First-principles data

Crystal & Case & Theory & Remark & Result \\
\hline
gaseous WCl4(NH2) & name: amidotetrachlorotungsten & binary-encounter-Bethe (BEB) theory on G0W0 levels//ωB97X-D3(BJ) & not checked against measurements & total electron-impact ionization cross section at 10 eV 0.109 Å²; total electron-impact ionization cross section at 12 eV 0.596 Å²; total electron-impact ionization cross section at 15 eV 3.36 Å²; total electron-impact ionization cross section at 20 eV 8.67 Å²; total electron-impact ionization cross section at 30 eV 15.5 Å²; total electron-impact ionization cross section at 50 eV 20.7 Å² \\
gaseous SnMe(OMe) & name: methoxo(methyl)tin & binary-encounter-Bethe (BEB) theory on G0W0 levels//ωB97X-D3(BJ) & not checked against measurements & total electron-impact ionization cross section at 10 eV 0.358 Å²; total electron-impact ionization cross section at 12 eV 1.13 Å²; total electron-impact ionization cross section at 15 eV 2.56 Å²; total electron-impact ionization cross section at 20 eV 5.51 Å²; total electron-impact ionization cross section at 30 eV 9.40 Å²; total electron-impact ionization cross section at 50 eV 12.3 Å² \\
gaseous BMe(NH2)2 & name: diamino(methyl)borane & binary-encounter-Bethe (BEB) theory on G0W0 levels//ωB97X-D3(BJ) & not checked against measurements & total electron-impact ionization cross section at 10 eV 0.0739 Å²; total electron-impact ionization cross section at 12 eV 0.424 Å²; total electron-impact ionization cross section at 15 eV 1.50 Å²; total electron-impact ionization cross section at 20 eV 3.82 Å²; total electron-impact ionization cross section at 30 eV 7.28 Å²; total electron-impact ionization cross section at 50 eV 10.2 Å² \\
gaseous RhI & name: rhodium monoiodide & binary-encounter-Bethe (BEB) theory on G0W0 levels//ωB97X-D3(BJ) & not checked against measurements & total electron-impact ionization cross section at 10 eV 0.744 Å²; total electron-impact ionization cross section at 12 eV 2.23 Å²; total electron-impact ionization cross section at 15 eV 4.57 Å²; total electron-impact ionization cross section at 20 eV 7.41 Å²; total electron-impact ionization cross section at 30 eV 10.7 Å²; total electron-impact ionization cross section at 50 eV 12.6 Å² \\
gaseous CHI2 & name: diiodomethyl radical & binary-encounter-Bethe (BEB) theory on G0W0 levels//ωB97X-D3(BJ) & not checked against measurements & total electron-impact ionization cross section at 10 eV 0.304 Å²; total electron-impact ionization cross section at 12 eV 1.70 Å²; total electron-impact ionization cross section at 15 eV 4.12 Å²; total electron-impact ionization cross section at 20 eV 7.45 Å²; total electron-impact ionization cross section at 30 eV 11.3 Å²; total electron-impact ionization cross section at 50 eV 13.5 Å² \\
gaseous InMe3(NHMe2) & name: (dimethylamine)trimethylindium & binary-encounter-Bethe (BEB) theory on G0W0 levels//ωB97X-D3(BJ) & not checked against measurements & total electron-impact ionization cross section at 10 eV 0.527 Å²; total electron-impact ionization cross section at 12 eV 1.47 Å²; total electron-impact ionization cross section at 15 eV 3.94 Å²; total electron-impact ionization cross section at 20 eV 9.10 Å²; total electron-impact ionization cross section at 30 eV 16.6 Å²; total electron-impact ionization cross section at 50 eV 22.7 Å² \\
gaseous MnCl(CO)4 & name: tetracarbonylchloromanganese & binary-encounter-Bethe (BEB) theory on G0W0 levels//ωB97X-D3(BJ) & not checked against measurements & total electron-impact ionization cross section at 10 eV 0.188 Å²; total electron-impact ionization cross section at 12 eV 0.827 Å²; total electron-impact ionization cross section at 15 eV 2.18 Å²; total electron-impact ionization cross section at 20 eV 5.28 Å²; total electron-impact ionization cross section at 30 eV 11.1 Å²; total electron-impact ionization cross section at 50 eV 16.5 Å² \\
gaseous MoI3 & name: molybdenum triiodide & binary-encounter-Bethe (BEB) theory on Hartree-Fock orbitals with an ωB97M-V threshold & not checked against measurements; its ionization threshold is unsure & total electron-impact ionization cross section at 10 eV 0.367 Å²; total electron-impact ionization cross section at 12 eV 1.87 Å² \\
gaseous BPhCl2 & name: dichloro(phenyl)borane & binary-encounter-Bethe (BEB) theory on Hartree-Fock orbitals with an ωB97M-V threshold & not checked against measurements & total electron-impact ionization cross section at 10 eV 0.131 Å²; total electron-impact ionization cross section at 12 eV 0.786 Å²; total electron-impact ionization cross section at 15 eV 2.59 Å²; total electron-impact ionization cross section at 20 eV 6.77 Å²; total electron-impact ionization cross section at 30 eV 13.0 Å²; total electron-impact ionization cross section at 50 eV 18.4 Å² \\
gaseous SiEtCl & name: chloro(ethyl)silicon & binary-encounter-Bethe (BEB) theory on G0W0 levels//ωB97X-D3(BJ) & not checked against measurements & total electron-impact ionization cross section at 10 eV 0.239 Å²; total electron-impact ionization cross section at 12 eV 0.716 Å²; total electron-impact ionization cross section at 15 eV 2.36 Å²; total electron-impact ionization cross section at 20 eV 5.56 Å²; total electron-impact ionization cross section at 30 eV 9.80 Å²; total electron-impact ionization cross section at 50 eV 12.8 Å² \\
gaseous Sb(NHMe)3 & name: tris(methylamido)antimony & binary-encounter-Bethe (BEB) theory on G0W0 levels//ωB97X-D3(BJ) & not checked against measurements & total electron-impact ionization cross section at 10 eV 0.649 Å²; total electron-impact ionization cross section at 12 eV 1.89 Å²; total electron-impact ionization cross section at 15 eV 4.26 Å²; total electron-impact ionization cross section at 20 eV 9.21 Å²; total electron-impact ionization cross section at 30 eV 16.1 Å²; total electron-impact ionization cross section at 50 eV 21.5 Å² \\
gaseous PdMe2 & name: dimethylpalladium & binary-encounter-Bethe (BEB) theory on G0W0 levels//ωB97X-D3(BJ) & not checked against measurements & total electron-impact ionization cross section at 10 eV 0.453 Å²; total electron-impact ionization cross section at 12 eV 1.41 Å²; total electron-impact ionization cross section at 15 eV 3.22 Å²; total electron-impact ionization cross section at 20 eV 6.38 Å²; total electron-impact ionization cross section at 30 eV 10.5 Å²; total electron-impact ionization cross section at 50 eV 13.6 Å² \\
gaseous SnH2(OMe) & name: dihydrido(methoxo)tin & binary-encounter-Bethe (BEB) theory on G0W0 levels//ωB97X-D3(BJ) & not checked against measurements & total electron-impact ionization cross section at 10 eV 0.203 Å²; total electron-impact ionization cross section at 12 eV 0.700 Å²; total electron-impact ionization cross section at 15 eV 1.91 Å²; total electron-impact ionization cross section at 20 eV 4.24 Å²; total electron-impact ionization cross section at 30 eV 7.34 Å²; total electron-impact ionization cross section at 50 eV 9.59 Å² \\
gaseous HfF3(NMe2) & name: (dimethylamido)trifluorohafnium & binary-encounter-Bethe (BEB) theory on G0W0 levels//ωB97X-D3(BJ) & not checked against measurements & total electron-impact ionization cross section at 10 eV 0.0810 Å²; total electron-impact ionization cross section at 12 eV 0.348 Å²; total electron-impact ionization cross section at 15 eV 1.03 Å²; total electron-impact ionization cross section at 20 eV 3.99 Å²; total electron-impact ionization cross section at 30 eV 8.80 Å²; total electron-impact ionization cross section at 50 eV 13.3 Å² \\
gaseous RhBr2 & name: rhodium dibromide & binary-encounter-Bethe (BEB) theory on Hartree-Fock orbitals with an ωB97M-V threshold & not checked against measurements & total electron-impact ionization cross section at 10 eV 0.00589 Å² \\
gaseous NbPhCl4 & name: tetrachloro(phenyl)niobium & binary-encounter-Bethe (BEB) theory on G0W0 levels//ωB97X-D3(BJ) & not checked against measurements & total electron-impact ionization cross section at 10 eV 0.153 Å²; total electron-impact ionization cross section at 12 eV 1.20 Å²; total electron-impact ionization cross section at 15 eV 5.21 Å²; total electron-impact ionization cross section at 20 eV 12.8 Å²; total electron-impact ionization cross section at 30 eV 23.1 Å²; total electron-impact ionization cross section at 50 eV 30.9 Å² \\
gaseous AlH2(tBu) & name: (tert-butyl)dihydridoaluminium & binary-encounter-Bethe (BEB) theory on G0W0 levels//ωB97X-D3(BJ) & not checked against measurements & total electron-impact ionization cross section at 10 eV 0.116 Å²; total electron-impact ionization cross section at 12 eV 0.617 Å²; total electron-impact ionization cross section at 15 eV 2.44 Å²; total electron-impact ionization cross section at 20 eV 6.42 Å²; total electron-impact ionization cross section at 30 eV 11.7 Å²; total electron-impact ionization cross section at 50 eV 15.6 Å² \\
gaseous SiMe3(NEt2) & name: (diethylamino)trimethylsilane & binary-encounter-Bethe (BEB) theory on G0W0 levels//ωB97X-D3(BJ) & not checked against measurements & total electron-impact ionization cross section at 10 eV 0.337 Å²; total electron-impact ionization cross section at 12 eV 0.997 Å²; total electron-impact ionization cross section at 15 eV 3.63 Å²; total electron-impact ionization cross section at 20 eV 10.1 Å²; total electron-impact ionization cross section at 30 eV 19.3 Å²; total electron-impact ionization cross section at 50 eV 26.4 Å² \\
gaseous GeHMeCl & name: chlorohydrido(methyl)germanium & binary-encounter-Bethe (BEB) theory on G0W0 levels//ωB97X-D3(BJ) & not checked against measurements & total electron-impact ionization cross section at 10 eV 0.177 Å²; total electron-impact ionization cross section at 12 eV 0.554 Å²; total electron-impact ionization cross section at 15 eV 1.98 Å²; total electron-impact ionization cross section at 20 eV 4.70 Å²; total electron-impact ionization cross section at 30 eV 8.22 Å²; total electron-impact ionization cross section at 50 eV 10.6 Å² \\
gaseous WF5 & name: tungsten pentafluoride & binary-encounter-Bethe (BEB) theory on G0W0 levels//ωB97X-D3(BJ) & not checked against measurements & total electron-impact ionization cross section at 10 eV 0.0256 Å²; total electron-impact ionization cross section at 12 eV 0.114 Å²; total electron-impact ionization cross section at 15 eV 0.237 Å²; total electron-impact ionization cross section at 20 eV 1.49 Å²; total electron-impact ionization cross section at 30 eV 4.52 Å²; total electron-impact ionization cross section at 50 eV 7.76 Å² \\
gaseous Si(OMe)3(dmae) & name: (2-dimethylaminoethoxy)trimethoxysilane & binary-encounter-Bethe (BEB) theory on Hartree-Fock orbitals with an ωB97M-V threshold & not checked against measurements & total electron-impact ionization cross section at 10 eV 0.313 Å²; total electron-impact ionization cross section at 12 eV 0.660 Å²; total electron-impact ionization cross section at 15 eV 2.49 Å²; total electron-impact ionization cross section at 20 eV 7.83 Å²; total electron-impact ionization cross section at 30 eV 17.2 Å²; total electron-impact ionization cross section at 50 eV 26.0 Å² \\
gaseous AsMe2(OiPr) & name: isopropoxydimethylarsine & binary-encounter-Bethe (BEB) theory on Hartree-Fock orbitals with an ωB97M-V threshold & not checked against measurements & total electron-impact ionization cross section at 10 eV 0.285 Å²; total electron-impact ionization cross section at 12 eV 0.803 Å²; total electron-impact ionization cross section at 15 eV 2.22 Å²; total electron-impact ionization cross section at 20 eV 6.29 Å²; total electron-impact ionization cross section at 30 eV 12.5 Å²; total electron-impact ionization cross section at 50 eV 17.7 Å² \\
gaseous MoCl2 & name: molybdenum dichloride & binary-encounter-Bethe (BEB) theory on Hartree-Fock orbitals with an ωB97M-V threshold & not checked against measurements & total electron-impact ionization cross section at 10 eV 0.0806 Å² \\
gaseous AlH2(NHtBu) & name: (tert-butylamido)dihydridoaluminium & binary-encounter-Bethe (BEB) theory on G0W0 levels//ωB97X-D3(BJ) & not checked against measurements & total electron-impact ionization cross section at 10 eV 0.118 Å²; total electron-impact ionization cross section at 12 eV 0.601 Å²; total electron-impact ionization cross section at 15 eV 2.57 Å²; total electron-impact ionization cross section at 20 eV 6.90 Å²; total electron-impact ionization cross section at 30 eV 12.8 Å²; total electron-impact ionization cross section at 50 eV 17.4 Å² \\
gaseous W(O)Et4 & name: tetraethyloxotungsten & binary-encounter-Bethe (BEB) theory on Hartree-Fock orbitals with an ωB97M-V threshold & not checked against measurements & total electron-impact ionization cross section at 10 eV 0.241 Å²; total electron-impact ionization cross section at 12 eV 0.881 Å²; total electron-impact ionization cross section at 15 eV 3.04 Å²; total electron-impact ionization cross section at 20 eV 9.14 Å²; total electron-impact ionization cross section at 30 eV 18.3 Å²; total electron-impact ionization cross section at 50 eV 26.1 Å² \\
gaseous Co(NH2)2 & name: diamidocobalt & binary-encounter-Bethe (BEB) theory on G0W0 levels//ωB97X-D3(BJ) & not checked against measurements & total electron-impact ionization cross section at 10 eV 0.270 Å²; total electron-impact ionization cross section at 12 eV 0.889 Å²; total electron-impact ionization cross section at 15 eV 2.06 Å²; total electron-impact ionization cross section at 20 eV 4.10 Å²; total electron-impact ionization cross section at 30 eV 6.85 Å²; total electron-impact ionization cross section at 50 eV 9.28 Å² \\
gaseous RhCl2(NH2) & name: amidodichlororhodium & binary-encounter-Bethe (BEB) theory on Hartree-Fock orbitals with an ωB97M-V threshold & not checked against measurements; a ground state's spin is unsure & total electron-impact ionization cross section at 10 eV 0.0709 Å² \\
gaseous Ge(OH)3 & name: trihydroxogermanium & binary-encounter-Bethe (BEB) theory on G0W0 levels//ωB97X-D3(BJ) & not checked against measurements & total electron-impact ionization cross section at 10 eV 0.0639 Å²; total electron-impact ionization cross section at 12 eV 0.212 Å²; total electron-impact ionization cross section at 15 eV 1.02 Å²; total electron-impact ionization cross section at 20 eV 2.84 Å²; total electron-impact ionization cross section at 30 eV 5.65 Å²; total electron-impact ionization cross section at 50 eV 8.28 Å² \\
gaseous Sc(OEt)3 & name: triethoxoscandium & binary-encounter-Bethe (BEB) theory on Hartree-Fock orbitals with an ωB97M-V threshold & not checked against measurements & total electron-impact ionization cross section at 10 eV 0.0730 Å²; total electron-impact ionization cross section at 12 eV 0.510 Å²; total electron-impact ionization cross section at 15 eV 2.30 Å²; total electron-impact ionization cross section at 20 eV 7.17 Å²; total electron-impact ionization cross section at 30 eV 14.8 Å²; total electron-impact ionization cross section at 50 eV 21.7 Å² \\
gaseous ZrCl4(PMe3) & name: tetrachloro(trimethylphosphine)zirconium & binary-encounter-Bethe (BEB) theory on G0W0 levels//ωB97X-D3(BJ) & not checked against measurements & total electron-impact ionization cross section at 10 eV 0.0486 Å²; total electron-impact ionization cross section at 12 eV 0.667 Å²; total electron-impact ionization cross section at 15 eV 4.68 Å²; total electron-impact ionization cross section at 20 eV 12.4 Å²; total electron-impact ionization cross section at 30 eV 22.5 Å²; total electron-impact ionization cross section at 50 eV 30.2 Å² \\
gaseous GaMe2(NEt2) & name: (diethylamido)dimethylgallium & binary-encounter-Bethe (BEB) theory on G0W0 levels//ωB97X-D3(BJ) & not checked against measurements & total electron-impact ionization cross section at 10 eV 0.367 Å²; total electron-impact ionization cross section at 12 eV 1.12 Å²; total electron-impact ionization cross section at 15 eV 3.49 Å²; total electron-impact ionization cross section at 20 eV 8.99 Å²; total electron-impact ionization cross section at 30 eV 16.8 Å²; total electron-impact ionization cross section at 50 eV 23.0 Å² \\
gaseous Fe(CO)4(PF3) & name: tetracarbonyl(trifluorophosphine)iron & binary-encounter-Bethe (BEB) theory on G0W0 levels//ωB97X-D3(BJ) & not checked against measurements & total electron-impact ionization cross section at 10 eV 0.240 Å²; total electron-impact ionization cross section at 12 eV 0.733 Å²; total electron-impact ionization cross section at 15 eV 1.49 Å²; total electron-impact ionization cross section at 20 eV 4.40 Å²; total electron-impact ionization cross section at 30 eV 10.8 Å²; total electron-impact ionization cross section at 50 eV 17.5 Å² \\